Simulation summary

With MACE-MPA-0 (machine-learned potential), we obtain for tetragonal Au4Sc3 in I4/mmm, tetragonal (lattice fixed to that of Sc3Cu4) a B0 of 238 GPa.
Calculations on orthorhombic MnNa2S2 in Ibam, orthorhombic with DFT (PBEsol) (remark: not the ground state; without LO-TO splitting) yield a highest Γ-point phonon frequency of 333 cm⁻¹.
With SevenNet-l3i5 (machine-learned potential), we obtain for A-dicerium trioxide (ε_biax = -1.5% in the (11-20) plane) an E_strain of 3.398 meV per atom and a mean biaxial stress (tension positive) of -2.364 GPa.
With mBJ, we obtain for B1 zinc monoxide (uniaxial strain ε = -1.5% along [111]) an electron effective mass m* of 0.30 m0. As measured, unstrained ZnO (hexagonal (C6v), P63mc) has an electron mass of 0.28 m_e (single crystal).